DFT results

the gas-phase ligand exchange AlH(CH3)2 + SiH2I2 → Al(CH3)2I + SiH3I
functional: ωB97M-V//ωB97X-D3(BJ)
Eckart tunneling factor at the highest transition state (100 °C): 0.99
Eckart tunneling factor at the highest transition state (200 °C): 0.99
Eckart tunneling factor at the highest transition state (300 °C): 0.99
Eckart tunneling factor at the highest transition state (400 °C): 0.99

amorphous form of InGaZnO4, O atom (bonded to 1 In, 1 Ga and 1 Zn; 2.33 Å from the defect) at interstitial H (charge +1; as a hydroxyl; nearest metals Ga at 2.4 Å, Zn at 2.4 Å, Zn at 2.5 Å, Zn at 2.8 Å and Ga at 2.9 Å)
functional: LAK on r2SCAN geometries
remark: such values missed their lab check; a learned potential made the glass
quadrupole coupling C_Q of ¹⁷O: 4.67 MHz

unsupported 2-cation-layer ZrO2 (-111) slab cleaved from the monoclinic P21/c phase, in-plane cell optimized, areas taken as A0 (as cut), no surface passivation
functional: r2SCAN+rVV10
remark: not checked against measurements; the k-mesh can miss a band edge
electron affinity (from the bulk band edge, mean of both faces): 2.98 eV

Mg2TiIr5B2 (P4/mbm), r2SCAN-relaxed structure
functional: r2SCAN+SOC + Boltzmann transport with a constant relaxation time
remark: the same calculation in r2SCAN missed its lab check on Hall coefficients for a constant mean free path; the mean Hall coefficient's sign depends on the scattering that is assumed; so anisotropic that a polycrystal's value can lie far from the mean
ordinary weak-field Hall coefficient at 295 K (negative if electron-like) (field along a): 4.26 ×10⁻¹⁰ m³/C
ordinary weak-field Hall coefficient at 295 K (negative if electron-like) (field along c): -17.6 ×10⁻¹⁰ m³/C
ordinary weak-field Hall coefficient at 295 K (negative if electron-like) (averaged over directions): -3.02 ×10⁻¹⁰ m³/C

hydroxylated α-cristobalite SiO2(101) (single silanols, 4.9 OH/nm²), surface O atom (bonded to Si, and to Al of the adsorbate; 0.3 Å below the adsorbate-free surface's top heavy atom) beside the adsorbed product of the step O-H* + AlMe2(OiPr) → O-AlMe(OiPr)* + CH4, 0.61 nm⁻² coverage
functional: r2SCAN+rVV10
remark: the product may have lower forms
bond length O-Si: 1.59 Å
bond length O-Al (to the adsorbate): 1.73 Å

MoF6 adsorbate on the Si termination of hexagonal MoSi2(10-11)
functional: r2SCAN+rVV10//rev-vdW-DF2
remark: the same calculation in rev-vdW-DF2 missed its lab check on binding energies; the surface itself rearranges
harmonic free energy of adsorption at 10 Pa (200 °C): -1.54 eV
harmonic free energy of adsorption at 10 Pa (300 °C): -1.32 eV
harmonic free energy of adsorption at 10 Pa (400 °C): -1.10 eV

hydroxyl-terminated α-Al2O3(0001) at a bridging OH coverage of 15.3 nm⁻², surface Al atom (bonded to 5 O; 1.4 Å below the adsorbate-free surface's top heavy atom) beside intact adsorbed SnF4, 0.73 nm⁻² coverage
functional: r2SCAN on r2SCAN+rVV10 geometries
remark: at best metastable, as a reacted form is lower; a bond of the surface opens
Bader charge of Al (ground state): 2.50 e
Bader charge of Al (with the core hole, counting its charge): 2.96 e

(001) face of bare monoclinic WO3, ordered monolayer of the sulfonic acid C8H18O3S (R-SO3H → RSO3* + H*, R = octyl, H* on a surface anion)
functional: r2SCAN+rVV10 on rev-vdW-DF2 geometries
remark: this kind of calculation missed its lab check; at one density or more, protons moved, so the layer isn't quite the equation's product
packing density with the lowest energy per molecule (out of 1.84 and 3.69): 3.69 molecules/nm²

bare Pnma-NiSi(010) (shortest cell edge along b), Cl atom (in Cl2P; bonded to P) of reacted PCl3 (split into Cl2P (on Ni and Si) and Cl (on Si)), 0.89 nm⁻² coverage
functional: r2SCAN ΔSCF on r2SCAN+rVV10 geometries
remark: its lab check passed, but had no case like this; the thin slab distorts; the surface is metastable, as it has a lower form; other products may be lower
core-level Cl 2p3/2 binding energy (from the Fermi level, calibrated to one measured line): 199.05 eV

0.25 ML O(hcp)/Ru(0001)-(2×2), S atom (bonded to 2 H, and to Ru of the surface) of intact adsorbed H2S, 0.99 nm⁻² coverage
functional: r2SCAN on r2SCAN+rVV10 geometries
Bader charge of S (ground state): 0.06 e
Bader charge of S (with the core hole, counting its charge): -0.14 e
adsorbate's gain of Bader electrons with the core hole (which overstates the charge transfer): 0.63

SrTiO3/LaScO3 superlattice (perovskite structure, (110) orientation), stress-free P21 phase, 1 cation planes alternating with 1, pseudocubic frame with a ≤ b
functional: PBEsol on r2SCAN+rVV10 geometries
remark: not checked against measurements
mean Born effective charge of Sc along a: 4.52 e
mean Born effective charge of Sc along b: 4.88 e
mean Born effective charge of Sc along c: 4.25 e
mean Born effective charge of Ti along a: 5.66 e
mean Born effective charge of Ti along b: 5.87 e
mean Born effective charge of Ti along c: 5.79 e

a free-standing (10-10) film of 4 cation layers cut from wurtzite (P63mc) ZnO, bare
functional: one-shot HSE06 on r2SCAN+rVV10 orbitals and geometries
remark: not checked against measurements; the k-mesh can miss a band edge
electron affinity (from the bulk band edge, mean of both faces): 4.79 eV

amorphous indium-zinc oxide (1:3 In:Zn), O atom (bonded to 4 Zn; 3.13 Å from the defect) at interstitial H (charge -1; as a hydroxyl; nearest metals Zn at 2.2 Å, Zn at 2.4 Å, Zn at 2.4 Å, In at 2.6 Å and Zn at 2.7 Å)
functional: HSE06 on r2SCAN geometries
remark: such values missed their lab check; a learned potential made the glass; it may ionize in a larger cell; metals trap two of the electrons, and in HSE06 such forms are almost never as stable as charge +1; includes a lasting rearrangement of the glass
quadrupole coupling C_Q of ¹⁷O: -2.56 MHz

wurtzite AlN co-doped with Ca (8.33% of cation sites) and Hf (8.33% of cation sites), (0001) film, +2% biaxial strain, one Al40Ca4Hf4N48 SQS, single-domain
functional: r2SCAN+rVV10
remark: not checked against measurements
elastic constant C11: 306 GPa
elastic constant C12: 119 GPa
elastic constant C13: 113 GPa
elastic constant C33: 243 GPa
elastic constant C44: 111 GPa

initially bare bixbyite In2O3(111), after adsorbing 1.7 HF per nm², 1.78 nm² cell
functional: r2SCAN+rVV10
mean Bader charge before the modification (surface In bonded to 1 F of the added atoms): 1.89 e
mean Bader charge after the modification (surface In bonded to 1 F of the added atoms): 1.99 e
mean length of the intact back bonds to O before the modification (surface In bonded to 1 F of the added atoms): 2.152 Å
mean length of the intact back bonds to O after the modification (surface In bonded to 1 F of the added atoms): 2.198 Å

gaseous CoCl(NH2), name: amidochlorocobalt
functional: ωB97X-D3(BJ)
Co-Cl distance: 2.149 Å
Co-N distance: 1.799 Å
Cl-Co-N angle: 180 degrees